Calculated properties

Compound  Case  Functional  Remark  Result
monoclinic HfO2  tungsten atom occupying a hafnium lattice site (WHf), charge +1, spin 1/2, about C1 symmetry, nucleus: W with 7 O at 1.91 to 2.21 Å, part of the defect and with the most spin  DD-PBE0 on HSE06 geometries  transition-metal guests' couplings missed their lab check; the orbital term is left out, and may be large; the isotropic part lacks core polarization  axial hyperfine parameter b for ¹⁸³W (with A∥ = a + 2b) 37.4 MHz
amorphous In-Ga oxide (In:Ga = 3:1)  In atom (bonded to 6 O at 2.09 to 2.30 Å), defect-free, quenched sample 2  r2SCAN with semicore states  such values missed their lab check, which had only other elements; a learned potential made the glass  C_Q (e²qQ/h) of ¹¹⁵In 272 MHz
amorphous In-Ga-Zn oxide (In:Ga:Zn = 1:2:1)  O atom (neighbours Zn at 1.93 Å (which has 5 O), Zn at 1.99 Å (4 O), Zn at 2.02 Å (4 O), In at 2.22 Å (4 O); 2.91 Å from the defect) at an O vacancy holding one H (charge 0; as H on metal; the missing O was bonded to 1 In, 2 Ga and 1 Zn; nearest metals Ga at 1.7 Å, In at 1.8 Å, Ga at 2.1 Å, Zn at 2.6 Å and Zn at 3.6 Å)  LAK on r2SCAN geometries  not checked against measurements; a learned potential made the glass; this form is never the stable one in HSE06  ¹⁷O isotropic hyperfine coupling constant -39.3 MHz; principal value of A(¹⁷O) with the smallest magnitude -30.4 MHz; ¹⁷O hyperfine principal value (intermediate in magnitude) -30.5 MHz; ¹⁷O hyperfine principal value (largest in magnitude) -57.1 MHz
Zn/Ti co-substituted wurtzite Al0.75Sc0.25N with cation-site fractions of 8.33% Zn and 8.33% Ti  stress-free, Al28Sc12Ti4Zn4N48 SQS supercell, one configuration  r2SCAN+rVV10  not checked against measurements  a-axis lattice parameter 3.256 angstrom; c-axis lattice constant 5.004 angstrom